Simulation summary

Calculations on Zr3TiGe4O12 (Pm) with r2SCANh yield a calculated band gap with SOC of 3.60 eV, a mass density of 4.86 g/cc and an energy relative to competing phases of 206 meV atom⁻¹.

Calculations on AuSrO2 (C2/m) (temperature: 300, carriers: electrons, doping: 19) with r2SCAN's bands with HSE06's correction to the gap (with spin-orbit coupling) yield a calculated band gap with SOC of 2.83 eV.

With hybrid DFT (HSE06), we obtain for SnTi9O20 (C2/m) a calculated band gap with SOC of 3.44 eV.

Calculations on TaSr3Sb3O (Pnma) (temperature: 600, carriers: holes, doping: 19) with r2SCAN's bands with HSE06's correction to the gap (with spin-orbit coupling) yield a calculated band gap with SOC of 1.29 eV.

Calculations on SnCdTl2Te4 (I-42m) (temperature: 900, carriers: electrons, doping: 19) with r2SCAN's bands with HSE06's correction to the gap (with spin-orbit coupling) yield a calculated band gap with SOC of 0.69 eV.

With HSE06 (with r2SCAN's spin-orbit coupling added), we obtain for Bi2TeS2 (R3m) (gap: HSE06, wavelength: 589, thickness: 500) a calculated band gap with SOC of 0.41 eV and a calculated difference between the minimum direct and fundamental band gaps including spin–orbit coupling of 0.00 eV.

With hybrid DFT (HSE06), we obtain for V2Bi24O41 (P222) a calculated band gap with SOC of 2.48 eV.

With hybrid DFT (HSE06), we obtain for ZrGe7O16 (Immm) a calculated band gap with SOC of 3.82 eV, a mass density of 6.08 g/cc and an energy relative to competing phases of 62 meV atom⁻¹.